Simulation summary

r2SCAN meta-GGA predicts that palladium diffusing by the vacancy mechanism in tetragonal WSi$_{2}$ (tungsten silicide) (I4/mmm, tetragonal) (on Si's site, paired with a vacancy of Si) has a palladium Bader net charge in the minimum-energy state of -0.61 e, a m_Pd, lowest-energy state of 0 μB, a relaxation volume Ω$_{rel}$ of the lowest-energy state of 2.8 Å^3, a minimum Pd-Si distance in the ground state of 2.47 angstrom and a minimum Pd-W distance in the ground state of 2.65 angstrom. r2SCAN meta-GGA predicts that orthorhombic HfSi$_{2}$ (hafnium disilicide) (Cmcm, orthorhombic) (C49 structure, axes c < a < b, in tension along [001], other stresses relaxed) (remark: past the first instability in r2SCAN) has a strain perpendicular to both the pulling direction and [100] at 26.2% axial extension of -4.7 %.